DFT results

compound, space group, theory, result, observed
millerite (NiS), R3m, LAK, lattice constant a 9.951 Å; lattice constant c 3.218 Å, "a = 9.616, c = 3.152 Å (millerite, 298 K, X-ray diffraction)"
rocksalt ThN, "Fm-3m, cubic", "PET-OMATPES (a learned potential that was trained on r²SCAN), at its own relaxed structure and not DFT's", energy of formation -1.74 eV/atom, "formation enthalpy -1.962 eV/atom (cubic, 298 K)"